DFT results

Task: estimate the r2SCAN with HSE06 band edges result for antisite S on the Zn sublattice (S_Zn) in 4H-ZnS in P63mc (on the 2b lattice site, (x, y, z) = (1/3, 2/3, 0.25)).
Answer: zero-phonon transition energy for hole capture by the q = -1 defect 1.96 eV, reorganisation energy λ for hole capture by a centre of charge -1 0.94 eV, avg. phonon energy (h⁺ capture at q = -1) 19 meV, lower bound on the electron–phonon coupling strength (Huang–Rhys S) for hole capture at defect charge -1 48.6, classical hole capture barrier from the configuration coordinate diagram (initial charge -1) 0.27 eV and peak photon energy emitted if hole capture by the -1 charge state is radiative 1.01 eV

Task: estimate the r2SCAN with HSE06 band edges result for N on the S site (N_S) in lutetium gallium sulfide Lu5GaS9 in P-1 (lattice site 2i, frac. coords [0.48, 0.33, 0.04]).
Answer: ZPL of the conduction-band-to-defect transition (initial charge state 0) 2.43 eV, Franck–Condon shift for electron capture at charge 0 0.50 eV, mean phonon energy ħω for electron capture at q = 0 25 meV, lower-bound estimate of the Huang–Rhys parameter S for electron trapping in charge state 0 20.0, configuration-coordinate crossing-point barrier for electron capture by the 0 charge state 1.87 eV and luminescence peak if a centre of charge 0 captures an electron radiatively 1.93 eV

Task: estimate the r2SCAN with HSE06 band edges result for interstitial H (H_i) in Mg8B5N10I in Imma.
Answer: (+1/−1) transition level above the valence band 2.83 eV and (+1/−1) transition level below the conduction band 1.10 eV

Task: estimate the r²SCAN result for a (001)-oriented surface of yttrium nickel germanide YNiGe in Pnma (outermost layer Y, subsurface Y).
Answer: workfunction 2.76 eV

Task: estimate the r2SCAN+rVV10 result for double perovskite Cs2NaYCl6(111) surface (outermost layer half a plane of Na, subsurface CsCl3, from the bulk band edges).
Answer: EA 0.71 eV

Task: estimate the HSE result for Mg on the In site (Mg_In) in AgIn2SbTe2 in Cmc21.
Answer: (0/−1) acceptor level above the valence band 0.07 eV and (0/−1) acceptor level below the conduction band 0.40 eV

Task: estimate the r²SCAN result for a disordered solid solution of Sc1.25Y0.75O3 in Ia-3.
Answer: average nearest-neighbor distance d(Y–O) 2.25 Å and average nearest-neighbor distance d(Sc–O) 2.14 Å

Task: estimate the r2SCAN with HSE06 band edges result for a native O interstitial (O_i) in MgTeO4 in P2/c (reservoirs: phases into which the host would decompose) (remark: further charges may be stable).
Answer: defect formation energy at mid-gap 3.57 eV

Task: estimate the r²SCAN result for the (0001) surface of CaGa2 in P63/mmc (ending in Ga over Ga).
Answer: workfunction 3.92 eV

Task: estimate the r²SCAN result for a disordered solid solution of Sc0.367In0.633N in P63mc.
Answer: mixing enthalpy ΔH_mix 67.4 meV/atom, interaction parameter of mixing Ω_mix 0.581 eV per shared site, crystallographic density Dx 5.67 g/cm^3 and (V − V_Vegard)/V_Vegard 1.8 %

Q: What does HSE give for a vacancy of S next to interstitial H in 2H-MoS2 in P63/mmc?
A: The binding energy of the complex (EF at the VBM, positive = bound) is 1.23 eV, the binding energy of the complex (EF at midgap, positive = bound) is 1.86 eV, the binding energy of the complex (EF at the CBM, positive = bound) is 1.88 eV and the binding energy of the complex (neutral pair from neutral constituents, positive = bound) is 2.04 eV.

Task: estimate the r2SCAN with HSE06 band edges result for In on the Sn site (In_Sn) in Al2Sn(BO3)2F2 in I41/amd.
Answer: N_unpaired (q = +1) 0.00, N_unpaired (q = 0) 1 and N_unpaired (q = -1) 0.00

Q: What does HSE give for the Al-Y pair (Al_Ti–Y_Ti) in anatase TiO2 (remark: the host may rearrange around Al_Ti–Y_Ti(+1); a lower state of Al_Ti–Y_Ti(+1) may be missing; the host may rearrange around Y_Ti(+1))?
A: The binding energy of the complex ((Al_Ti–Y_Ti) (q = +1) formed from Al_Ti (q = 0) + Y_Ti (q = +1), positive = bound) is 0.85 eV.

Task: estimate the r²SCAN result for a (10-12)-oriented surface of calcium gold antimonide CaAuSb in P63/mmc (outermost layer AuSb, subsurface 2 Ca).
Answer: outward shift δz of outer Au atoms with respect to mid-slab -0.87 Å and outward shift δz of outer Sb atoms with respect to mid-slab 0.10 Å

Task: estimate the HSE result for elpasolite Cs2NaBiF6(111) surface (outermost layer half a plane of Na, subsurface CsF3, from the bulk band edges).
Answer: ionization potential 6.00 eV

Q: What does r2SCAN+rVV10 give for Tl2PbBe2F8 in R-3m?
A: The NN Be–F separation is 1.54 Å, the NN Pb–F separation is 2.52 Å and the NN Tl–F separation is 2.61 Å.